Relaxed structures from a DFT study of interstitial H near the interface of amorphous Al2O3 on bixbyite In2O3(001)

They can include metastable forms and reference structures, such as a clean host or a free molecule. Learned potentials proposed many of the starting structures, and made any amorphous part.

A periodic cell (Al44HIn48O138, charge -1), relaxed in r2SCAN:
231
Lattice="10.1571 0 0 0 10.1571 0 0 0 26.5713" pbc="T T T"
O 6.497 4.056 0.084
O 1.951 4.504 0.252
O 3.88 9.47 0.321
In 2.669 7.773 0.954
In 7.868 2.699 1.108
In 0.083 4.956 1.093
In 7.606 7.757 1.145
In 0.206 9.837 1.063
In 5.284 0.571 1.242
In 2.701 2.787 1.239
In 5.355 5.438 1.266
O 9.305 1.248 2.065
O 1.199 6.446 2.12
O 6.305 9.098 2.114
O 4.203 4.028 2.208
O 4.005 6.792 2.316
O 9.075 8.665 2.449
O 1.719 9.173 2.386
O 3.657 1.334 2.524
O 8.728 4.137 2.462
O 6.798 6.342 2.511
O 6.5 1.747 2.598
O 1.357 3.646 2.662
In 7.819 0.124 3.319
In 2.656 5.25 3.314
In 0.473 7.76 3.647
In 9.97 2.674 3.676
In 5.51 7.763 3.667
In 4.915 2.675 3.758
In 2.658 0.153 3.983
In 7.786 5.222 4.057
O 3.988 8.724 4.742
O 1.344 1.7 4.81
O 6.44 3.676 4.814
O 9.096 6.808 4.785
O 6.78 9.192 4.84
O 8.738 1.267 4.851
O 3.651 4.137 4.888
O 1.72 6.354 4.868
O 9.204 4.025 5.243
O 6.308 6.436 5.218
O 1.239 9.107 5.19
O 4.092 1.334 5.26
In 0.146 0.487 6.212
In 2.676 2.701 6.212
In 7.77 2.69 6.22
In 5.211 4.902 6.23
In 0.15 5.579 6.213
In 2.662 7.777 6.209
In 7.744 7.774 6.198
In 5.217 9.964 6.201
O 6.327 1.356 7.173
O 1.257 4.041 7.2
O 4.092 6.44 7.189
O 9.175 9.111 7.168
O 6.786 4.119 7.549
O 8.721 6.35 7.541
O 3.634 9.206 7.538
O 1.708 1.275 7.568
O 9.103 1.718 7.63
O 1.332 6.813 7.642
O 6.403 8.74 7.618
O 4.012 3.659 7.659
In 7.746 0.155 8.386
In 2.675 5.236 8.416
In 0.491 2.692 8.745
In 4.854 7.79 8.741
In 9.935 7.778 8.739
In 5.559 2.697 8.752
In 2.666 0.165 9.092
In 7.764 5.231 9.074
O 6.402 6.805 9.841
O 6.783 1.265 9.937
O 4.005 1.74 9.93
O 9.115 3.658 9.856
O 1.301 8.762 9.878
O 8.702 9.208 9.944
O 1.721 4.121 9.994
O 3.62 6.364 9.963
O 6.363 4.038 10.313
O 9.184 6.433 10.333
O 4.066 9.143 10.324
O 1.238 1.365 10.363
In 7.795 2.675 11.246
In 5.231 5.577 11.248
In 5.189 0.538 11.289
In 2.671 2.677 11.34
In 0.158 4.886 11.266
In 2.627 7.804 11.256
In 7.714 7.772 11.254
In 0.095 9.992 11.286
O 4.133 4.029 12.222
O 6.268 9.135 12.205
O 9.184 1.349 12.413
O 1.205 6.417 12.379
O 6.44 1.794 12.649
O 8.795 4.08 12.602
O 6.76 6.356 12.645
O 3.972 6.87 12.65
O 9.045 8.749 12.666
O 1.643 9.182 12.669
O 1.413 3.654 12.811
O 3.624 1.313 12.871
In 7.668 0.111 13.444
In 2.742 5.278 13.412
In 4.941 2.753 13.826
In 0.351 7.743 13.79
In 5.391 7.857 13.761
In 10.022 2.717 13.887
In 7.93 5.255 14.07
In 2.538 0.077 14.252
O 4.109 4.505 14.878
O 6.839 8.96 14.876
O 8.854 6.974 14.952
O 4.096 9.051 15.03
O 1.062 1.416 15.108
O 6.749 3.609 15.059
O 5.779 1.283 15.236
O 8.662 1.081 15.257
O 9.379 4.165 15.322
O 2.136 6.281 15.27
O 6.213 6.306 15.344
O 1.062 8.893 15.457
Al 7.25 2.018 15.787
Al 7.406 7.611 15.753
Al 4.762 0.15 16.103
Al 10.137 0.214 16.088
Al 5.917 4.753 16.153
O 3.344 1.188 16.311
Al 3.097 4.962 16.309
H 9.439 8.277 16.335
O 1.661 3.878 16.381
Al 1.915 2.095 16.749
Al 0.102 4.792 16.693
Al 1.729 7.336 16.674
O 9.231 8.982 16.981
O 4.629 4.076 17.166
O 0.179 6.516 17.233
O 7.401 4.918 17.364
O 7.075 7.665 17.449
O 0.608 1.085 17.546
O 7.297 2.074 17.557
O 2.904 6.157 17.648
O 5.555 9.9 17.607
O 1.51 8.519 18.047
O 9.756 3.953 18.273
Al 7.972 3.521 18.364
Al 7.566 6.319 18.435
O 2.42 2.788 18.482
Al 9.95 8.053 18.475
Al 4.147 3.192 18.585
Al 5.838 8.315 18.636
Al 6.506 0.824 18.723
O 4.141 8.009 19.048
Al 0.749 0.708 19.282
O 5.008 1.819 19.395
Al 1.061 3.603 19.352
Al 3.331 6.216 19.427
O 6.2 6.607 19.445
Al 2.61 8.738 19.405
O 8.907 6.908 19.482
O 6.803 9.424 19.633
O 9.747 9.514 19.627
O 6.938 3.919 19.715
O 4.265 4.56 19.68
O 2.45 0.293 19.781
O 7.719 1.442 20.046
O 0.28 2.2 20.158
O 1.84 4.91 20.223
O 2.059 7.336 20.307
Al 5.937 5.309 20.611
Al 8.229 9.831 20.679
Al 3.938 1.02 20.79
Al 6.493 2.566 20.913
O 4.263 6.26 21.229
Al 8.558 6.769 21.291
Al 3.701 4.241 21.444
O 3.102 2.485 21.514
Al 9.251 2.265 21.556
O 5.54 1.222 21.737
O 7.3 5.665 21.748
Al 1.646 6.164 21.655
O 5.451 3.938 21.788
O 7.894 8.364 21.804
O 3.729 9.493 21.763
O 9.171 0.536 22.015
O 10.041 6.106 22.02
O 7.754 2.946 22.105
Al 3.984 7.721 22.212
O 0.14 3.388 22.488
O 2.476 4.681 22.668
Al 1.817 2.857 22.809
O 1.489 0.973 22.922
O 2.388 7.36 22.863
Al 6.936 4.226 23.1
Al 2.926 10.153 23.198
Al 0.005 0.079 23.404
Al 9.949 4.938 23.42
Al 6.943 8.289 23.356
Al 5.735 1.184 23.484
O 5.219 7.748 23.488
O 0.098 8.571 23.938
O 6.91 10.022 23.972
O 4.108 0.918 24.107
O 6.159 2.735 24.154
O 8.422 4.655 24.176
O 6.117 5.397 24.154
O 7.948 7.354 24.427
O 1.649 3.158 24.579
O 0.852 5.868 24.553
Al 1.746 7.71 24.55
O 2.485 9.359 24.649
O 9.495 1.067 24.77
Al 4.826 6.349 24.894
Al 2.325 4.879 25.154
O 4.102 4.577 25.269
Al 7.472 5.775 25.284
Al 7.932 0.36 25.374
O 3.13 6.803 25.429
Al 9.44 7.765 25.39
Al 0.473 2.261 25.575
Al 5.269 3.274 25.573
Al 3.229 0.481 25.747
O 6.011 6.733 26.276
O 0.877 8.063 26.297
O 8.609 9.149 26.288
O 4.223 2.014 26.414
O 1.6 1.177 26.506
O 6.934 1.192 26.489
O 9.585 3.237 26.538
O 8.787 6.34 26.536

A periodic cell (Al44HIn48O138, charge +1), relaxed in HSE06:
231
Lattice="10.1571 0 0 0 10.1571 0 0 0 26.5713" pbc="T T T"
O 6.452 4.017 0.179
O 1.95 4.488 0.322
O 3.869 9.486 0.365
In 2.667 7.799 0.971
In 7.879 2.702 1.125
In 0.079 4.955 1.127
In 0.207 9.855 1.084
In 7.615 7.769 1.172
In 5.288 0.582 1.261
In 2.709 2.774 1.279
In 5.36 5.443 1.301
O 9.311 1.259 2.098
O 6.308 9.105 2.136
O 1.19 6.446 2.152
O 4.19 4.049 2.251
O 4 6.803 2.334
O 1.707 9.188 2.418
O 8.73 4.141 2.491
O 6.797 6.359 2.541
O 9.072 8.685 2.487
O 3.663 1.34 2.564
O 6.495 1.744 2.636
O 1.363 3.64 2.706
In 7.817 0.142 3.331
In 2.648 5.256 3.325
In 9.968 2.683 3.696
In 0.474 7.773 3.658
In 5.512 7.782 3.674
In 4.915 2.689 3.775
In 2.656 0.165 4.004
In 7.786 5.238 4.073
O 1.341 1.708 4.832
O 6.435 3.702 4.827
O 9.1 6.818 4.803
O 3.995 8.738 4.758
O 8.737 1.288 4.866
O 3.652 4.152 4.912
O 1.722 6.37 4.882
O 6.779 9.206 4.851
O 6.307 6.457 5.235
O 1.245 9.12 5.208
O 4.087 1.351 5.279
O 9.197 4.047 5.263
In 0.146 0.508 6.215
In 2.675 2.722 6.218
In 7.766 2.715 6.225
In 5.206 4.922 6.235
In 0.15 5.6 6.22
In 2.662 7.789 6.214
In 7.744 7.797 6.198
In 5.218 9.983 6.198
O 6.327 1.383 7.157
O 1.262 4.066 7.203
O 4.086 6.458 7.205
O 9.17 9.136 7.157
O 6.781 4.148 7.549
O 8.716 6.382 7.544
O 3.634 9.219 7.533
O 1.705 1.3 7.563
O 9.105 1.74 7.627
O 1.325 6.824 7.642
O 6.396 8.769 7.61
O 4.007 3.691 7.665
In 7.737 0.187 8.365
In 2.673 5.261 8.428
In 0.484 2.724 8.736
In 5.555 2.735 8.747
In 4.851 7.817 8.736
In 9.929 7.797 8.735
In 2.671 0.186 9.078
In 7.745 5.286 9.076
O 9.104 3.713 9.819
O 6.392 6.862 9.844
O 6.775 1.315 9.89
O 4.006 1.759 9.902
O 1.313 8.771 9.851
O 8.69 9.225 9.895
O 1.69 4.157 9.982
O 3.63 6.399 9.97
O 1.258 1.383 10.305
O 6.338 4.115 10.286
O 9.171 6.474 10.326
O 4.071 9.171 10.3
In 7.765 2.759 11.205
In 0.084 10.023 11.208
In 5.203 0.562 11.263
In 2.655 2.706 11.304
In 0.12 4.908 11.268
In 5.243 5.662 11.294
In 2.669 7.818 11.26
In 7.691 7.838 11.258
O 4.088 4.096 12.139
O 9.172 1.409 12.203
O 6.271 9.197 12.242
O 1.236 6.41 12.343
O 6.403 1.868 12.554
O 8.715 4.197 12.579
O 6.78 6.434 12.633
O 9.062 8.812 12.598
O 1.625 9.189 12.571
O 4.005 6.962 12.74
O 3.629 1.339 12.778
O 1.348 3.602 12.781
In 7.691 0.223 13.393
In 2.742 5.267 13.407
In 4.952 2.802 13.749
In 0.309 7.737 13.695
In 9.866 2.776 13.806
In 5.526 7.856 13.959
In 2.63 10.139 14.068
In 7.886 5.395 14.154
O 4.007 4.316 14.806
O 8.576 1.493 14.862
O 7.02 9.051 14.877
O 6.732 3.727 15.025
O 8.95 7.026 14.959
O 4.161 9.274 15.121
O 5.729 1.397 15.185
O 9.458 4.281 15.218
O 2.155 6.039 15.29
O 6.138 6.33 15.336
O 1.279 8.523 15.33
O 1.481 1.011 15.451
Al 7.217 2.143 15.71
Al 8.026 8.164 15.95
Al 4.772 0.379 16.216
Al 5.971 4.829 16.193
Al 3.154 4.841 16.297
O 1.725 3.725 16.425
Al 0.803 9.809 16.547
Al 0.195 4.619 16.636
Al 1.855 7.224 16.578
O 9.247 9.249 16.771
O 3.716 1.593 17.009
Al 1.993 2.02 16.957
O 4.68 4.148 17.181
O 7.438 4.922 17.344
O 0.45 6.251 17.386
O 7.255 2.092 17.5
O 7.234 7.745 17.475
O 3.137 6.195 17.583
O 5.712 9.957 17.553
O 1.785 8.682 17.659
H 9.093 9.327 17.733
O 0.764 0.992 17.767
O 9.69 3.778 18.152
Al 7.92 3.5 18.345
Al 4.103 2.97 18.406
Al 7.564 6.318 18.389
Al 5.901 8.451 18.523
Al 6.556 0.867 18.75
O 2.344 2.849 18.665
O 4.199 8.13 19.002
Al 4.093 6.272 19.136
Al 0.452 6.454 19.143
O 6.002 6.434 19.199
Al 2.564 8.714 19.223
Al 0.878 3.496 19.335
Al 0.726 0.648 19.495
O 5.048 1.791 19.466
O 8.864 6.576 19.592
O 6.927 3.919 19.725
O 4.161 4.454 19.652
O 6.789 9.435 19.667
O 9.686 9.573 19.711
O 2.461 0.197 19.858
O 1.087 5.062 20.03
O 7.719 1.472 20.053
O 1.686 7.392 20.075
O 0.248 2.174 20.3
Al 5.974 5.248 20.629
Al 8.245 9.826 20.701
Al 3.982 0.92 20.812
Al 6.477 2.538 20.918
O 4.319 6.397 21.049
Al 3.744 4.029 21.35
Al 8.532 6.75 21.401
O 3.125 2.349 21.585
Al 9.206 2.256 21.649
Al 1.623 6.157 21.578
O 5.568 1.202 21.788
O 5.437 3.934 21.803
O 7.234 5.689 21.788
O 7.859 8.349 21.831
O 3.78 9.481 21.836
O 9.091 0.541 22.121
O 7.715 2.974 22.125
O 10.035 6.16 22.117
Al 4.037 7.717 22.205
O 2.405 4.635 22.295
O 0.094 3.368 22.591
Al 1.783 2.832 22.786
O 2.413 7.312 22.772
O 1.465 0.966 22.978
Al 2.939 0.026 23.216
Al 6.934 4.215 23.16
Al 10.147 0.074 23.447
Al 6.932 8.311 23.392
Al 5.732 1.189 23.526
Al 9.976 4.944 23.464
O 5.227 7.704 23.52
O 0.127 8.563 23.974
O 6.888 10.022 24.04
O 4.103 0.94 24.158
O 6.162 2.739 24.202
O 8.437 4.696 24.207
O 6.133 5.384 24.219
O 7.959 7.4 24.467
Al 1.772 7.689 24.508
O 1.691 3.214 24.565
O 0.932 5.858 24.556
O 2.527 9.325 24.642
O 9.505 1.067 24.826
Al 4.842 6.355 24.925
O 4.101 4.585 25.283
Al 2.341 4.898 25.259
Al 7.499 5.831 25.292
Al 7.935 0.37 25.412
Al 9.462 7.805 25.433
O 3.138 6.803 25.455
Al 0.499 2.293 25.57
Al 5.261 3.277 25.614
Al 3.23 0.474 25.763
O 6.028 6.73 26.318
O 0.893 8.093 26.34
O 8.622 9.168 26.34
O 1.609 1.196 26.516
O 6.948 1.189 26.544
O 4.222 2.017 26.464
O 9.605 3.248 26.563
O 8.805 6.365 26.565

A periodic cell (Al44HIn48O138, net moment 1 μB), relaxed in HSE06:
231
Lattice="10.1571 0 0 0 10.1571 0 0 0 26.5713" pbc="T T T"
O 9.574 3.226 0.005
O 6.432 3.991 0.186
O 1.937 4.492 0.266
O 3.862 9.492 0.37
In 2.671 7.782 0.962
In 7.86 2.69 1.132
In 0.077 4.951 1.095
In 0.203 9.841 1.086
In 7.604 7.76 1.157
In 5.283 0.576 1.259
In 2.702 2.792 1.252
In 5.347 5.438 1.281
O 9.303 1.243 2.113
O 6.305 9.096 2.143
O 1.187 6.431 2.151
O 4.181 4.049 2.252
O 3.998 6.797 2.34
O 1.705 9.171 2.425
O 8.731 4.134 2.493
O 6.789 6.347 2.537
O 9.067 8.667 2.485
O 3.654 1.345 2.563
O 6.488 1.731 2.641
O 1.361 3.633 2.693
In 7.815 0.126 3.338
In 2.642 5.246 3.328
In 9.969 2.675 3.695
In 0.472 7.76 3.659
In 5.514 7.767 3.68
In 4.904 2.682 3.776
In 2.656 0.156 4.004
In 7.784 5.226 4.072
O 1.34 1.7 4.847
O 6.433 3.682 4.836
O 9.099 6.808 4.814
O 3.998 8.727 4.767
O 8.738 1.273 4.878
O 3.648 4.137 4.921
O 1.719 6.36 4.888
O 6.782 9.19 4.865
O 6.312 6.439 5.244
O 1.244 9.111 5.216
O 4.089 1.335 5.288
O 9.196 4.034 5.269
In 0.145 0.495 6.234
In 2.677 2.705 6.238
In 7.768 2.696 6.239
In 5.21 4.901 6.249
In 0.148 5.587 6.233
In 2.663 7.777 6.224
In 7.747 7.78 6.221
In 5.22 9.967 6.218
O 6.334 1.36 7.188
O 1.26 4.049 7.214
O 4.085 6.439 7.204
O 9.175 9.12 7.19
O 1.707 1.282 7.594
O 9.109 1.725 7.647
O 6.788 4.124 7.563
O 8.724 6.363 7.562
O 6.4 8.754 7.63
O 3.633 9.203 7.551
O 4.017 3.667 7.681
O 1.326 6.816 7.654
In 7.747 0.166 8.413
In 2.671 5.242 8.443
In 0.49 2.701 8.771
In 5.562 2.705 8.78
In 4.852 7.793 8.755
In 9.942 7.782 8.773
In 2.668 0.163 9.114
In 7.76 5.246 9.096
O 6.402 6.824 9.837
O 6.78 1.288 9.94
O 4.005 1.73 9.932
O 9.106 3.664 9.871
O 1.321 8.758 9.899
O 8.717 9.209 9.947
O 1.698 4.124 9.987
O 3.626 6.385 9.965
O 6.358 4.069 10.303
O 9.18 6.431 10.335
O 4.08 9.152 10.32
O 1.243 1.358 10.363
In 5.184 0.537 11.323
In 7.772 2.715 11.28
In 0.125 4.873 11.311
In 5.238 5.606 11.282
In 2.679 7.817 11.306
In 7.706 7.793 11.273
In 0.121 9.994 11.32
In 2.666 2.679 11.351
O 4.121 4.038 12.167
O 6.298 9.157 12.229
O 1.238 6.414 12.345
O 9.144 1.357 12.373
O 6.395 1.832 12.629
O 8.737 4.117 12.639
O 6.789 6.374 12.602
O 9.118 8.735 12.633
O 4.024 6.872 12.687
O 1.685 9.17 12.676
O 3.617 1.307 12.841
O 1.337 3.636 12.753
In 2.728 5.257 13.379
In 7.625 0.18 13.459
In 0.452 7.694 13.847
In 4.903 2.738 13.862
In 9.967 2.721 13.931
In 5.518 7.75 13.926
H 9.555 9.551 14.143
In 7.864 5.318 14.151
In 2.577 0.051 14.282
O 3.814 4.252 14.813
O 8.917 6.982 14.857
O 6.98 8.966 14.879
O 4.189 9.06 14.978
O 1.063 1.381 15.059
O 6.689 3.602 15.091
O 8.66 1.233 15.216
O 5.804 1.256 15.204
O 2.104 6.258 15.245
O 9.339 4.186 15.323
O 6.111 6.169 15.257
O 1.212 8.841 15.498
Al 7.226 2.051 15.812
Al 8.008 8.076 15.938
Al 10.149 0.152 16.049
Al 4.788 0.142 16.088
O 3.348 1.166 16.245
Al 6.01 4.768 16.263
Al 3.036 4.919 16.284
O 1.589 3.851 16.416
Al 1.915 2.073 16.721
Al 0.05 4.778 16.715
Al 1.675 7.307 16.678
O 9.156 9.058 16.9
O 4.618 4.102 17.124
O 0.107 6.505 17.198
O 7.446 4.888 17.401
O 7.079 7.623 17.366
O 0.641 1.053 17.51
O 7.273 2.081 17.577
O 2.852 6.123 17.631
O 5.572 9.904 17.591
O 1.456 8.484 18.065
O 9.753 3.939 18.31
Al 7.987 3.489 18.42
Al 7.593 6.333 18.406
Al 9.859 8.139 18.358
O 2.446 2.769 18.465
Al 4.162 3.205 18.564
Al 5.855 8.303 18.582
Al 6.499 0.823 18.731
O 4.142 7.995 18.98
Al 0.756 0.698 19.254
Al 1.088 3.586 19.345
O 5.002 1.82 19.391
Al 3.358 6.22 19.395
O 6.211 6.599 19.403
Al 2.602 8.713 19.374
O 8.901 6.958 19.457
O 6.808 9.417 19.608
O 9.725 9.544 19.6
O 6.933 3.915 19.738
O 4.284 4.568 19.66
O 2.454 0.266 19.774
O 7.711 1.45 20.058
O 0.293 2.187 20.152
O 1.874 4.88 20.243
O 2.133 7.322 20.328
Al 5.944 5.322 20.604
Al 8.234 9.836 20.662
Al 3.925 1.022 20.784
Al 6.483 2.575 20.929
O 4.297 6.261 21.223
Al 8.567 6.787 21.26
Al 3.69 4.248 21.42
Al 9.252 2.264 21.548
O 3.096 2.485 21.517
Al 1.667 6.159 21.647
O 5.526 1.235 21.746
O 7.309 5.684 21.744
O 5.447 3.952 21.796
O 7.896 8.376 21.803
O 3.736 9.502 21.787
O 9.179 0.537 22.018
O 10.056 6.122 22.005
O 7.754 2.947 22.121
Al 3.985 7.719 22.199
O 0.14 3.391 22.487
O 2.484 4.678 22.683
Al 1.816 2.864 22.81
O 2.405 7.347 22.88
O 1.497 0.981 22.96
Al 6.942 4.246 23.094
Al 2.94 0.005 23.217
Al 6.94 8.31 23.345
Al 0.007 0.092 23.41
Al 9.968 4.956 23.401
Al 5.729 1.203 23.49
O 5.223 7.74 23.492
O 0.12 8.589 23.972
O 6.9 10.036 23.989
O 4.112 0.929 24.14
O 6.161 2.742 24.184
O 8.44 4.698 24.17
O 6.131 5.397 24.189
O 7.952 7.413 24.448
O 1.632 3.167 24.591
O 0.865 5.88 24.565
Al 1.764 7.711 24.553
O 2.504 9.359 24.67
O 9.489 1.066 24.791
Al 4.831 6.359 24.905
Al 2.317 4.869 25.16
Al 7.503 5.838 25.25
O 4.098 4.593 25.295
Al 7.925 0.36 25.386
Al 9.457 7.8 25.41
O 3.14 6.822 25.477
Al 0.463 2.266 25.586
Al 5.257 3.279 25.591
Al 3.225 0.484 25.764
O 6.027 6.725 26.305
O 0.883 8.09 26.343
O 8.617 9.164 26.33
O 4.209 2.015 26.448
O 1.585 1.185 26.541
O 6.944 1.166 26.539
O 8.793 6.36 26.549

A periodic cell (Al44HIn48O138, charge -1), relaxed in HSE06:
231
Lattice="10.1571 0 0 0 10.1571 0 0 0 26.5713" pbc="T T T"
O 6.439 3.971 0.183
O 1.926 4.475 0.224
O 3.855 9.463 0.366
In 2.657 7.754 0.946
In 7.858 2.671 1.133
In 0.079 4.934 1.071
In 0.197 9.819 1.08
In 2.697 2.788 1.232
In 7.598 7.739 1.152
In 5.269 0.557 1.261
In 5.335 5.419 1.264
O 9.298 1.226 2.103
O 1.181 6.415 2.139
O 6.299 9.079 2.132
O 4.173 4.034 2.242
O 3.99 6.78 2.326
O 1.701 9.154 2.416
O 8.729 4.124 2.482
O 6.777 6.329 2.525
O 9.06 8.651 2.476
O 3.643 1.336 2.553
O 6.478 1.717 2.638
O 1.355 3.626 2.672
In 7.812 0.115 3.335
In 2.635 5.236 3.324
In 9.964 2.671 3.687
In 0.471 7.75 3.654
In 5.504 7.756 3.671
In 4.896 2.675 3.773
In 2.647 0.152 3.997
In 7.78 5.22 4.063
O 1.337 1.705 4.834
O 6.426 3.683 4.824
O 9.092 6.802 4.796
O 3.991 8.723 4.755
O 6.771 9.184 4.848
O 8.732 1.277 4.862
O 3.643 4.135 4.914
O 1.716 6.358 4.878
O 6.303 6.435 5.23
O 1.244 9.112 5.202
O 4.079 1.332 5.277
O 9.194 4.034 5.256
In 0.146 0.503 6.228
In 2.672 2.708 6.243
In 7.762 2.702 6.234
In 0.141 5.588 6.231
In 2.659 7.781 6.223
In 7.738 7.78 6.212
In 5.212 9.968 6.212
In 5.204 4.905 6.252
O 9.167 9.124 7.14
O 6.324 1.37 7.164
O 1.258 4.059 7.213
O 4.079 6.447 7.201
O 8.714 6.365 7.54
O 3.625 9.214 7.545
O 1.706 1.289 7.582
O 9.111 1.739 7.628
O 6.785 4.132 7.554
O 1.319 6.824 7.638
O 6.386 8.756 7.611
O 4.012 3.677 7.677
In 7.735 0.182 8.385
In 2.666 5.257 8.455
In 0.482 2.72 8.78
In 5.56 2.721 8.793
In 4.837 7.812 8.767
In 9.937 7.796 8.755
In 2.68 0.187 9.122
In 7.761 5.252 9.1
O 6.393 6.836 9.824
O 6.782 1.308 9.915
O 4.008 1.756 9.939
O 9.104 3.685 9.866
O 1.327 8.769 9.885
O 8.712 9.219 9.864
O 1.684 4.157 9.997
O 3.611 6.415 9.968
O 1.259 1.381 10.332
O 6.348 4.094 10.302
O 9.186 6.437 10.299
O 4.079 9.174 10.331
In 7.699 7.81 11.242
In 5.207 0.559 11.342
In 7.783 2.735 11.286
In 0.126 4.923 11.349
In 5.229 5.638 11.3
In 2.655 7.843 11.34
In 0.106 10.009 11.268
In 2.651 2.711 11.362
O 4.088 4.091 12.17
O 6.322 9.184 12.238
O 9.191 1.387 12.279
O 1.206 6.487 12.413
O 9.086 8.728 12.499
O 6.403 1.853 12.606
O 8.739 4.155 12.638
O 6.79 6.395 12.601
O 4.018 6.912 12.696
O 1.667 9.247 12.678
O 3.614 1.354 12.825
O 1.34 3.669 12.785
In 2.704 5.319 13.444
In 7.79 0.162 13.457
In 4.92 2.804 13.802
In 5.549 7.815 13.91
In 0.344 7.906 13.86
In 9.95 2.734 13.956
In 7.892 5.368 14.168
In 2.604 0.102 14.272
H 9.576 9.603 14.633
O 3.908 4.328 14.835
O 8.906 7.033 14.898
O 4.229 9.133 14.933
O 6.975 9.063 14.912
O 8.537 1.494 14.992
O 6.675 3.716 15.034
O 1.072 1.364 15.106
O 5.714 1.403 15.222
O 9.402 4.274 15.324
O 2.128 6.176 15.334
O 6.1 6.266 15.271
O 1.417 8.755 15.58
Al 7.169 2.165 15.755
Al 8.021 8.164 15.944
Al 4.796 0.206 16.06
Al 0.171 10.101 16.061
Al 5.934 4.821 16.202
O 3.33 1.143 16.313
Al 3.085 4.918 16.322
O 1.645 3.836 16.482
Al 0.119 4.792 16.727
Al 1.78 7.299 16.722
Al 1.898 2.041 16.756
O 9.205 9.003 16.983
O 4.631 4.074 17.155
O 0.214 6.484 17.284
O 7.403 4.908 17.36
O 7.056 7.674 17.361
O 0.654 0.975 17.53
O 7.294 2.117 17.54
O 5.637 9.992 17.537
O 3.073 6.205 17.639
O 1.46 8.465 18.137
O 9.755 3.928 18.311
Al 7.982 3.534 18.375
Al 7.461 6.332 18.371
Al 9.874 8.043 18.383
O 2.432 2.721 18.521
Al 5.866 8.439 18.485
Al 4.137 3.192 18.582
Al 6.547 0.874 18.705
O 4.197 8.198 18.99
Al 0.739 0.625 19.268
Al 3.813 6.385 19.333
O 5.967 6.491 19.253
O 5.016 1.824 19.414
Al 1.056 3.518 19.382
O 8.777 6.908 19.444
Al 2.591 8.687 19.432
O 6.823 9.434 19.583
O 6.926 3.908 19.721
O 4.227 4.552 19.697
O 9.731 9.456 19.665
O 2.43 0.234 19.837
O 7.72 1.443 20.062
O 0.255 2.113 20.159
O 2.298 7.183 20.286
O 1.784 4.664 20.459
Al 5.933 5.272 20.621
Al 8.226 9.814 20.666
Al 3.927 0.981 20.789
Al 6.463 2.551 20.913
O 4.44 6.311 21.229
Al 8.555 6.769 21.256
Al 3.618 4.174 21.405
Al 9.226 2.235 21.544
O 3.095 2.412 21.564
Al 1.681 6.099 21.601
O 5.533 1.194 21.749
O 7.297 5.668 21.717
O 5.419 3.913 21.791
O 7.861 8.35 21.8
O 3.736 9.473 21.806
O 9.136 0.514 22.043
O 10.054 6.121 21.983
O 7.733 2.935 22.111
Al 3.992 7.699 22.215
O 0.122 3.357 22.511
Al 1.801 2.825 22.823
O 2.553 4.639 22.793
O 2.393 7.308 22.847
O 1.469 0.943 22.966
Al 6.913 4.21 23.093
Al 2.924 10.146 23.215
Al 10.141 0.063 23.413
Al 9.947 4.943 23.376
Al 6.921 8.291 23.351
Al 5.716 1.178 23.49
O 5.207 7.734 23.533
O 0.108 8.558 23.963
O 6.886 10.013 23.999
O 4.099 0.904 24.145
O 6.149 2.717 24.186
O 8.421 4.682 24.152
O 6.116 5.379 24.175
O 7.945 7.39 24.441
O 0.846 5.852 24.546
Al 1.754 7.673 24.524
O 1.637 3.105 24.602
O 2.495 9.324 24.661
O 9.476 1.032 24.802
Al 4.823 6.342 24.903
Al 2.325 4.825 25.095
Al 7.49 5.817 25.238
O 4.112 4.575 25.345
Al 7.911 0.335 25.392
O 3.128 6.797 25.449
Al 9.45 7.771 25.404
Al 0.454 2.232 25.588
Al 5.257 3.25 25.602
Al 3.213 0.452 25.761
O 6.025 6.705 26.297
O 0.871 8.064 26.336
O 8.605 9.134 26.326
O 4.204 1.986 26.448
O 6.933 1.147 26.542
O 1.576 1.151 26.543
O 8.784 6.334 26.539
O 9.565 3.201 26.567
